Calculated properties

Calculations on rock-salt AlN doped with 4.17 at.% In (cation basis) (zero pressure, one Al$_{46}$In$_2$N$_{48}$ SQS) with DFT (LDA) (remark: not checked against measurements) yield a lattice parameter a of 4.044 Å.